Calculated properties

GeSi₇ (space group No. 166)
functional: N12-SX
density of electronic states g(E) within roughly 0.4 eV on either side of the Fermi level: 0.382 states/eV per atom

As₁₄AuTe₂₀ (space group No. 146)
functional: r²SCAN+rVV10
a: 10.77 Å
c-axis lattice parameter: 28.86 Å

Sc₂PtSn (space group No. 123)
functional: PET-OMAD-S (machine-learned potential)
elastic stiffness coefficient c44: 38.55 GPa
isotropic Poisson ratio (VRH): 0.350
polycrystalline longitudinal sound velocity: 3.898 km/s
polycrystalline shear wave velocity: 1.871 km/s
Debye temperature Θ_D from the average sound velocity: 232.0 K

Hf₂Ta₂Se₂TeS₅ (space group No. 8)
functional: r²SCAN
remark: doubtful: it includes the strain energy of another functional's geometry
formation energy from the elements: -1.29 eV per atom

Ta3Ir5 (space group Cmmm), neutral Ir vacancy (site 3 of 3), 32-atom cell, Ir-rich
functional: SG4
remark: doubtful: it includes the strain energy of another functional's geometry
energy of formation: 3.16 eV

Ca₂Ag₃Ga₄Al (space group No. 115), neutral Ag vacancy (8-fold site), 30-atom cell, from the pure elements
functional: r²SCAN
energy of formation: 1.21 eV

LaYSb (space group P4/nmm)
functional: HISS
calculated electronic band gap: 0.00 eV

Zr4Zn3Al (space group P4/mmm), (110) surface, 8.6 Å film
functional: DFT-LDA
remark: doubtful: it includes the strain energy of another functional's geometry
E_surf: 1.88 J m⁻²